Calculated properties

| compound | symmetry | case | functional | EA [eV] |
|---|---|---|---|---|
| monoclinic PtSnS$_4$ | P2/m | two-dimensional structure, 3 monolayers | DFT (LDA) | 5.17 |